Task: estimate the r²SCAN result for trigonal Ti3VGa2C2 (P3m1).
Answer: absorption cross section per unit volume of a small sphere in water from 400 to 700 nm 13 μm²/μm³ and absorption cross section per unit volume of a small sphere in water from 700 to 1350 nm 4.8 μm²/μm³